Compound & Symmetry & System & Method & Remark & Result \\
\hline
CuLaSe$_2$ & C2/m & - & r²SCAN & without LO-TO splitting & maximum zone-center phonon frequency (no LO-TO splitting) 194 1/cm \\
Ga$_3$Cu$_2$La & P6/mmm & -1.6% biaxial strain parallel to (10$\bar{1}$0) & HSE & - & V/N 17.3 Å³/atom \\